Calculated properties

With r²SCAN, we obtain for MoNi4Pd (#216) a number of 4d electrons per molybdenum atom in filled states of 5.3, a mean energy of the filled molybdenum 4d states measured from the Fermi level of -3.14 eV, a number of 3d electrons per nickel atom in filled states of 8.8, a mean energy of the filled nickel 3d states measured from the Fermi level of -2.32 eV, a number of 4d electrons per palladium atom in filled states of 9.2 and a mean energy of the filled palladium 4d states measured from the Fermi level of -3.59 eV.
Calculations on Eu5Pt2 (#15) with r²SCAN yield a number of 5d electrons per europium atom in filled states of 1.5, a mean energy of the filled europium 5d states measured from the Fermi level of -1.95 eV, a number of 4f electrons per europium atom in filled states of 6.8, a mean energy of the filled europium 4f states measured from the Fermi level of -0.46 eV, a number of 5d electrons per platinum atom in filled states of 9.0 and a mean energy of the filled platinum 5d states measured from the Fermi level of -3.25 eV.
With r²SCAN, we obtain for YScTa2Ge2 (#99) a number of 4s electrons per germanium atom in filled states of 1.3, a mean energy of the filled germanium 4s states measured from the Fermi level of -9.06 eV, a number of 4p electrons per germanium atom in filled states of 3.2 and a mean energy of the filled germanium 4p states measured from the Fermi level of -2.85 eV.
With r2SCAN+U, we obtain for FeTiIrO6 (#163) a number of 2p electrons per oxygen atom in filled states of 4.9 and a mean energy of the filled oxygen 2p states measured from the Fermi level of -4.18 eV.
With r²SCAN, we obtain for Ti6Ru5Ga (#71) a number of 3d electrons per titanium atom in filled states of 2.8, a mean energy of the filled titanium 3d states measured from the Fermi level of -2.69 eV, a number of 4d electrons per ruthenium atom in filled states of 7.3, a mean energy of the filled ruthenium 4d states measured from the Fermi level of -3.19 eV, a number of 4s electrons per gallium atom in filled states of 1.2 and a mean energy of the filled gallium 4s states measured from the Fermi level of -7.67 eV.
Calculations on Ca5Pd6Sn6 (#229) with r²SCAN yield a number of 4d electrons per palladium atom in filled states of 9.4, a mean energy of the filled palladium 4d states measured from the Fermi level of -3.05 eV, a number of 5s electrons per tin atom in filled states of 1.5, a mean energy of the filled tin 5s states measured from the Fermi level of -7.44 eV, a number of 5p electrons per tin atom in filled states of 3.3 and a mean energy of the filled tin 5p states measured from the Fermi level of -2.51 eV.
With r²SCAN, we obtain for Ba4MgSb3O12 (#229) a number of 5p electrons per barium atom in filled states of 5.9, a mean energy of the filled barium 5p states measured from the Fermi level of -13.44 eV, a number of 5s electrons per antimony atom in filled states of 0.9, a mean energy of the filled antimony 5s states measured from the Fermi level of -9.91 eV, a number of 5p electrons per antimony atom in filled states of 1.1 and a mean energy of the filled antimony 5p states measured from the Fermi level of -7.47 eV.
Calculations on Sr4ZrTi3O12 (Pmmm) with r²SCAN yield a number of 4d electrons per zirconium atom in filled states of 1.8, a mean energy of the filled zirconium 4d states measured from the valence band edge of -3.52 eV, a number of 3d electrons per titanium atom in filled states of 2.0, a mean energy of the filled titanium 3d states measured from the valence band edge of -3.28 eV, a number of 2p electrons per oxygen atom in filled states of 5.1 and a mean energy of the filled oxygen 2p states measured from the valence band edge of -2.23 eV.